Computed values

r2SCAN+rVV10 predicts that the reaction H(g) + CH3* → CH4(g) (abstraction by a radical) at a surface C atom on otherwise H-terminated diamond(001)-(2×1) surface (co-adsorbed H on an adjacent C, slab supercell with 1.01 nm² surface area per side) has a ΔE$_{ZPE}$ of the intrinsic activation barrier (adsorbed state → TS) of 0.04 eV, a ZPE contribution to the saddle-point energy relative to the separated reactants of 0.05 eV, a ΔZPE_ads before reaction of 0.01 eV and a ZPE correction to the reaction energy, separated reactants → separated products of 0.13 eV.

harmonic transition-state theory on r2SCAN+rVV10//rev-vdW-DF2 gives the reaction Al(CH3O)* → Al* + CH3O* on Al-terminated D023-ZrAl3(110) (remark: the same calculation in rev-vdW-DF2 missed its lab check on barriers; the barrier may be far too high, as the top wasn't joined to the reactant; no saddle, as the path falls straight to the products) a log10 of the rate constant of the forward reaction in s⁻¹ at 200 °C of 8.7, a log10 of the rate constant of the forward reaction in s⁻¹ at 300 °C of 9.5, a log10 of the rate constant of the forward reaction in s⁻¹ at 400 °C of 10.0 and a lg(k$_{rev}$/s⁻¹) at 300 °C, site-normalised, unit coverages of 5.0.

r2SCAN gives an O atom (neighbours Ga at 1.88 Å (which has 4 O), Zn at 1.97 Å (4 O), In at 2.05 Å (5 O); 2.72 Å from the defect) at an O vacancy (charge 0; the missing O was bonded to 1 In and 2 Ga; nearest metals Ga at 1.5 Å, In at 1.9 Å, Ga at 2.2 Å, Ga at 3.4 Å and Ga at 3.5 Å) in amorphous indium gallium zinc oxide with an atomic ratio of In:Ga:Zn = 3:2:1 (remark: not checked against measurements; a learned potential made the glass; with the core hole its sign may differ) an O 1s XPS binding energy shift (initial-state approximation) referenced to the mean of all O sites in the defect-free film of 0.21 eV and an O 1s binding energy shift in the initial-state approximation, relative to the same atom without the defect of 0.35 eV.

DD-PBE0 on HSE06 geometries gives a complex of hafnium-site silicon and a vacant oxygen site in ordered Hf$_{0.5}$Zr$_{0.5}$O$_2$ [Pc, No. 7] (polar orthorhombic phase, Hf and Zr in alternate (001) planes, charge +1, spin 1/2, on the O site with 2 Hf and 2 Zr at a mean 2.19 Å, about C1 symmetry, nucleus: Hf with 7 O at 2.07 to 2.26 Å, 3.77 Å from the atom with the most spin) (remark: this charge is never the stable one) a local spin population from Voronoi analysis of 0.004 electrons.

r2SCAN gives a complex of arsenic-site tellurium and a vacant arsenic site in CuAu-type In$_{0.5}$Ga$_{0.5}$As (q = +2, mostly random alloy modeled by alternating In/Ga (001) layers) (remark: such values missed their lab check; one k-point can split like atoms by about 0.3 eV) an initial-state As 3d core-level binding energy shift relative to the pristine crystal for an atom 6.1 Å from the defect center of 0.51 eV.

HSE06 on r2SCAN geometries (VASP) gives substitutional Be on the Al site at the (111) intrinsic stacking fault in AlN [F-43m, No. 216] (net charge -1 e) (remark: not checked against measurements; uncertain by about 0.02 eV from the potential step across the fault) a dopant segregation energy at the site closest to the fault plane, taken from the side of the polar fault with the lower dopant energy, negative values meaning segregation is favored of 0.234 eV and a minimum segregation energy over sites near the planar fault, for the side of the polar fault on which the defect has the lower energy, negative if bound to the fault of 0.000 eV.

r2SCAN gives an H atom (of a hydroxyl; nearest O at 1.012 and 1.61 Å; its O has Ga at 1.90 Å (which has 4 O), Zn at 2.08 Å (4 O), Zn at 2.26 Å (5 O)) at interstitial H (charge +1; as a hydroxyl; nearest metals Ga at 2.4 Å, Zn at 2.4 Å, Zn at 2.5 Å, Ga at 2.6 Å and Zn at 2.7 Å) in gallium zinc oxide (amorphous, 1 Ga per 5 Zn) (remark: such values missed their lab check, which had only other elements; a learned potential made the glass) a ²H quadrupole coupling constant C_Q of 0.165 MHz and an asymmetry η$_Q$ of the quadrupole coupling tensor of 0.07.

optB88-vdW//rev-vdW-DF2 predicts that the reaction Al(Me-amd)(CH3)2* → Al(CH3)2* + Me-amd* on Al/Cu-terminated θ-CuAl2(101) (Me-amd: N,N'-dimethylacetamidinate) (remark: this method puts whole depositions too far uphill) has a reaction energy for separately adsorbed reactants and products of 0.22 eV.